Calculated properties

formula & symmetry & case & method & remark & result \\
\hline
monoclinic zirconium dioxide & #14 & vacancy–Ti complex (v$_{\mathrm{O}}$–Ti$_{\mathrm{Zr}}$), charge +1, spin 1/2, on the O site with 3 Zr at a mean 2.09 Å, about C1 symmetry, nucleus: O with 2 Zr at 2.00 to 2.12 Å and 1 Ti at 2.11 Å, 2.11 Å from the atom with the most spin & r2SCAN on HSE06 geometries & the sign means little, as η is near 1 & quadrupole coupling eQVzz/h of ¹⁷O 1.63 MHz \\
polar orthorhombic (Pca21) ZrO2 with La on 6.25% of the cation sites, Sc on 6.25% of the cation sites and compensating vacancies on 3.12% of the O sites & - & stress-free, one quasi-random Zr28La2Sc2O62 cell & PBEsol & not checked against measurements; a more distorted form of the stress-free polar phase is lower & Hill bulk modulus 194 GPa; Hill shear modulus 85 GPa \\
fluorinated wurtzite ZnO(10-10), with 11.9 F per nm² & - & C atom (bonded to 3 H and Si; one of 3 alike) of intact adsorbed SiMe3(NMe2), coverage 0.75 per nm² & r2SCAN ΔSCF on r2SCAN+rVV10 geometries & its lab check passed, but had no case like this; the surface is metastable, as it has a lower form; a bond of the surface opens & core-level C 1s binding energy (from the vacuum level of the adsorbate-free surface, calibrated to one measured line) 290.69 eV \\
2H-MoS2 (P63/mmc) with Te on 2.08% of the S sites (7.7×10²⁰ cm⁻³) & - & bulk layered crystal, periodic array of neutral dopants, at the undoped r2SCAN+rVV10 lattice, no spin-orbit coupling & HSE06 on r2SCAN+rVV10 geometries & this method missed its lab check & calculated change in the band gap on doping (between the host-like band edges) -0.043 eV \\
an adatom of Ni on free-standing monolayer GeS (puckered) & - & - & r2SCAN+rVV10 & the same atoms are lower as another defect; such values missed their lab check & transition level above valence band (+1/0) 0.16 eV; transition level below conduction band (+1/0) 1.82 eV; transition level relative to the vacuum level (+1/0) -5.17 eV; transition level above valence band (0/-1) 1.49 eV; transition level below conduction band (0/-1) 0.49 eV; transition level relative to the vacuum level (0/-1) -3.84 eV \\
short-circuited capacitor of tetragonal P4mm PbTiO$_3$ (001) between a SrO-terminated SrRuO$_3$(001) bottom electrode and an Ag(001) top electrode & - & film of 17 cation planes, TiO$_2$-terminated on both sides, cubic SrRuO$_3$ perovskite and fcc silver adopting the film's in-plane lattice, abrupt single-domain model, polarized away from the top interface, planes counted from the interface P points away from & r2SCAN+rVV10 & not checked against measurements; the top electrode is strained by up to 5.0% & out-of-plane polar cation-anion offset in cation plane 1 0.30 Å; out-of-plane polar cation-anion offset in cation plane 2 0.26 Å; out-of-plane polar cation-anion offset in cation plane 3 0.26 Å; out-of-plane polar cation-anion offset in cation plane 4 0.31 Å; out-of-plane polar cation-anion offset in cation plane 5 0.25 Å; out-of-plane polar cation-anion offset in cation plane 6 0.31 Å \\
H-covered Si(110) surface, apart from the reacting sites & - & reaction Si2H6(g) → SiH3* + SiH3* (dissociative adsorption) at two top atoms that face each other across a trough (bare Si and bare Si), surface cell area 1.25 nm² & transition-state theory on r2SCAN+rVV10 & this method missed its lab check on barriers; a barrierless path may exist & log10 of the rate of crossing the barrier in s⁻¹ (from the gas at 1 Torr, per free site, 400 °C) 0.3; log10 of the rate of crossing the barrier in s⁻¹ (from the gas at 1 Torr, per free site, 600 °C) 0.9; log10 of the rate of crossing the barrier in s⁻¹ (from the gas at 1 Torr, per free site, 800 °C) 1.3; log10 of the rate of crossing the barrier in s⁻¹ (from the gas at 1 Torr, per free site, 1000 °C) 1.6; log10 of the rate constant of crossing the barrier in s⁻¹ (from the adsorbed state, 400 °C) 7.9; log10 of the rate constant of crossing the barrier in s⁻¹ (from the adsorbed state, 600 °C) 8.7 \\
carbon & #227 & C-site Ti impurity at the 30-degree Shockley partial dislocation, Burgers vector 1/6⟨112⟩, line along ⟨110⟩, glide plane (111), core structure: glide set, with its core atoms paired along the line, one defect per 10.1 Å of line & dielectric-dependent r2SCAN hybrid on r2SCAN geometries & the same calculation in r2SCAN missed its lab check in Si & binding energy to the dislocation (positive if they attract, charge 0) 3.96 eV \\
Ti-site co-substituted α-PbO$_2$-type TiO$_2$ (1 La + 1 V, 16-f.u. cell) & - & lowest-energy configuration found, zero stress & PBEsol & the same calculation in r2SCAN+rVV10 missed its lab check; the rutile cell is partly reconstructed; the rutile cell can't hold a distortion that may lower it; the α-PbO2-type cell is partly reconstructed; these methods wrongly put other TiO2 phases below rutile; the α-PbO2-type cell's phonons weren't tested & energy relative to the rutile phase -41.9 meV per formula unit \\
ordered Mg$_{0.125}$Zn$_{0.875}$Se & #216 & Ta atom occupying a Mg lattice site (Ta$_{\mathrm{Mg}}$), alloy with ordered site occupancies & G0W0@r2SCAN + r2SCAN relaxation energies & spin-orbit coupling matters here, and is left out; less sure for a partly filled d or f shell; an unsure finite-size correction; the host's gap may be too narrow; not converged with the cell's size; not checked against measurements & transition level above valence band (+3/+2) 0.88 eV \\
Nb on Mo's site beside P on S's site in free-standing monolayer 2H-MoS2 & - & - & r2SCAN+rVV10 & such values missed their lab check & transition level above valence band (0/-1) 0.60 eV; transition level below conduction band (0/-1) 1.17 eV; transition level relative to the vacuum level (0/-1) -5.56 eV; transition level above valence band (-1/-2) 1.69 eV; transition level below conduction band (-1/-2) 0.08 eV; transition level relative to the vacuum level (-1/-2) -4.47 eV \\
zincblende Ge$_{0.5}$Si$_{0.5}$ & - & Na atom occupying a Si lattice site (Na$_{\mathrm{Si}}$), ordered cell, neutral defect with 1 unpaired spin & HSE06 (partly with r2SCAN force constants) + T-matrix and Boltzmann transport & the same calculation in r2SCAN missed its lab check; leaves out scattering by the defect's spin or reorientation; may not be converged in the phonon mesh; the change in the bonds probably reaches beyond the atoms calculated; rough, as its spin state depends on the k-points; the real, disordered material conducts heat much less well; rough, as an atom is too loosely held to be harmonic & lattice thermal conductivity at 300 K (1e17 defects/cm³) 132 W/(m K); lattice thermal conductivity at 300 K (1e18 defects/cm³) 124 W/(m K); lattice thermal conductivity at 300 K (1e19 defects/cm³) 88.0 W/(m K); lattice thermal conductivity at 300 K (1e20 defects/cm³) 29.9 W/(m K) \\
BN & P63mc & wurtzite structure, in tension along [10-10], other stresses relaxed & r2SCAN & not checked against measurements & engineering tensile strain at the peak stress 11.2 % \\
aqueous oxidation of the Si-Si bond of Si(OH)-Si at a corner of a ten-atom cage cut from silicon and capped with H, as on a (111) face (a cluster model of silicon) by H2SO5 & - & 3 more explicit waters, c(etchant) = 1 mol/L, etchant preassembled, oxidation in multiple steps & r2SCAN-D4/SMD//B3LYP-D4 & this method missed its lab check & Gibbs energy of the reactant complex relative to the separated reactants (25 °C) 13.3 kJ/mol; Gibbs energy of the intermediate relative to the separated reactants (adduct, 25 °C) 69.4 kJ/mol; Gibbs energy of the second transition state relative to the separated reactants (Si-O forms, Si-Si breaks, O-O breaks and 2 H transfers, 25 °C) 59.6 kJ/mol; Gibbs energy of the product complex relative to the separated reactants (25 °C) -474.8 kJ/mol \\
Ta & Im-3m & randomly placed Rh atoms on Ta sites, 12.0 per 100 lattice sites & PBEsol & - & density of states at the Fermi level 0.90 states/(eV atom) \\
clean Ti(0001) single-crystal surface & - & ordered monolayer of the carboxylic acid C9H18O2 (R-COOH → RCOO* + ½ H2, R = octyl), 5.39 molecules/nm², 2 per cell & rev-vdW-DF2 & not checked against measurements; r2SCAN+rVV10's magnetism here may be an artefact & work function of the uncoated surface 4.56 eV \\